Computed values

Task: estimate the r²SCAN+rVV10 shifted to the HSE06 gap result for Cs3Sn2I2Br5 [I4/mmm].
Answer: real part of the refractive index at 589 nm with the electric field perpendicular to c 2.58 and RI at 589 nm (along c) 2.53

Q: What does DFT-r2SCAN give for ZrNb₃S₆ [P6₃22, No. 182]?
A: The nearest-neighbour Nb–S distance is 2.49 Å and the nearest-neighbour Zr–S distance is 2.59 Å.